{"compound": "bixbyite In2O3", "space_group": "Ia-3", "system": "Al on In's site next to Zn on In's site, charge -1, on the In site with 6 O at 2.18 Å and the In site with 6 O at 2.13 to 2.23 Å", "method": "r²SCAN", "average Bader charge of 2 In atoms 2.8 Å from the defect center [e]": 1.92, "Bader charge of one O atom 3.1 Å from the defect center [e]": -1.28, "Bader charge of one O atom 3.4 Å from the defect center [e]": -1.37, "Bader charge of one O atom 3.5 Å from the defect center [e]": -1.37, "Bader charge of one O atom 3.6 Å from the defect center [e]": -1.28, "average Bader charge of 2 In atoms 4.4 Å from the defect center [e]": 1.92}